* M-NdNbO4: HSE06 (remark: 4f levels left out) computed minimum vertical gap between the valence and conduction bands 5.36 eV
* Ge3(PO4)Cl3 (space group R3): HSE06 computed minimum vertical gap between the valence and conduction bands 4.98 eV
* Cr4Se3S3 (space group R3): HSE06 computed minimum vertical gap between the valence and conduction bands 1.12 eV
* BaCuAs (space group P6_3/mmc): HSE06 computed minimum vertical gap between the valence and conduction bands 0.87 eV, calculated density 6.02 g/cm3, decomposition energy (negative if stable) -86 meV atom⁻¹